{"compound": "tetragonal LaPd3Si", "space_group": "P4mm", "method": "r2SCAN", "imaginary part of the dielectric constant due to interband transitions at 0.5 eV": 76, "imaginary part of the dielectric constant due to interband transitions at 0.75 eV": 40, "imaginary part of the dielectric constant due to interband transitions at 1 eV": 25, "imaginary part of the dielectric constant due to interband transitions at 1.25 eV": 24, "imaginary part of the dielectric constant due to interband transitions at 1.5 eV": 22, "imaginary part of the dielectric constant due to interband transitions at 2 eV": 14}
{"compound": "monoclinic Pd3Pt2Bi2", "space_group": "C2/m", "method": "r2SCAN", "imaginary part of the dielectric constant due to interband transitions at 3 eV": 14, "imaginary part of the dielectric constant due to interband transitions at 5 eV": 7.7}
{"compound": "monoclinic HfTaPt4", "space_group": "C2/m", "method": "r2SCAN", "imaginary part of the dielectric constant due to interband transitions at 3 eV": 19, "imaginary part of the dielectric constant due to interband transitions at 5 eV": 12}
{"compound": "monoclinic Pt2RhSi", "space_group": "C2/m", "method": "r2SCAN", "imaginary part of the dielectric constant due to interband transitions at 0.5 eV": 44, "imaginary part of the dielectric constant due to interband transitions at 0.75 eV": 44, "imaginary part of the dielectric constant due to interband transitions at 1 eV": 41, "imaginary part of the dielectric constant due to interband transitions at 1.25 eV": 38, "imaginary part of the dielectric constant due to interband transitions at 1.5 eV": 35, "imaginary part of the dielectric constant due to interband transitions at 2 eV": 28}